Simulation summary

When Br_Te in monoclinic CdHg2Se2Te [Cm] (1-in-6 replacement) is calculated with r2SCAN (remark: doubtful), the substitutional energy is -0.30 eV.

We ran r2SCAN+SOC on tetragonal Ba2PdAu3Zn4 [P-4m2] and found that its density of states within about 0.4 eV of the Fermi energy is 0.434 states/eV per atom.

When BaSr3Zr2S4Te4 [Amm2] is calculated with r2SCAN, the formation enthalpy is -1.93 eV atom⁻¹.

When Pd_Ni in cubic NiZnAs [F-43m] (1-in-8 replacement) is calculated with LDA, the density of states within about 0.4 eV of the Fermi energy is 0.389 states/eV per atom.

We ran r2SCAN on the (100) surface of SrMg2InSn [I4mm] (9.3 Å film) (remark: doubtful) and found that its density of states within about 0.2 eV of the Fermi energy is 0.324 states/eV per atom.

We ran HISS+SOC on cubic Ca2PdAu [Fm-3m] and found that its density of states within about 0.2 eV of the Fermi energy is 0.350 states/eV per atom and its average Fermi velocity is 8.229 10⁵ m/s.

We ran DD-RSH-CAM on V_Rb[0] (6-fold site) in rhombohedral Rb4PbBr6 [R-3c] (simulation box of 44 atoms) and found that its net magnetic moment of the simulation cell (spin only) is 1 μB and its highest spin moment of any atom is 0.095 μB.

We ran r2SCAN on Ta_Sc (next to 4 Ag, 3 Ga and 1 Zn) in rhombohedral Sc4Ag2ZnGa [R-3m] (1-in-16 replacement) and found that its density of states within about 0.4 eV of the Fermi energy is 0.771 states/eV per atom.

When monoclinic Zr8CN2(010) surface [C2/m] (3.8 Å thick film) is calculated with r2SCAN+D3(BJ), the density of states within about 0.2 eV of the Fermi energy is 1.242 states/eV per atom.

We ran r2SCAN+SOC on the (001) surface of CaLaSe2 [I41/amd] (17.8 Å film) (remark: doubtful: it includes the strain energy of another functional's geometry) and found that its surface energy is 0.50 J/m².

When tetragonal TiNb3C2N2(100) surface [I4/mmm] (8.8 Å thick film) is calculated with PBEsol, the surface energy is 1.65 J/m².

We ran r2SCAN on the (100) surface of Ru5Ir4 [I4/mmm] (4.0 Å film) and found that its density of states within about 0.2 eV of the Fermi energy is 1.109 states/eV per atom.

We ran HSE06 on rhombohedral Na2TiTeO6(11-20) surface [R-3] (8.1 Å thick film) and found that its electron affinity χ is 4.12 eV.

We ran PBEsol on tetragonal Ru3Pt5(110) surface [P4/mmm] (5.8 Å thick film) and found that its surface energy is 2.66 J/m².

We ran PBEsol on monoclinic La2GaAl2Si3 [Pm] and found that its cell volume per atom is 20.1 Å³/atom.

We ran r2SCAN on Hf_Au[0] in tetragonal HfPd2Au [P4/mmm] (32-atom simulation cell, with respect to the elemental phases) and found that its ΔE_f is 0.69 eV.